Computed values

- KGa3 in I-4m2: derived from G0W0 from r2SCAN computed abs(Eg(G0W0) − 0.8 eV) 0.18 eV
- Mg6PdCu2 in I4/mmm: r2SCAN, for the best-conducting or the mean polarisation energy ħω_pl of the lowest plasma resonance (highest-conductivity or mean polarisation) 11.57 eV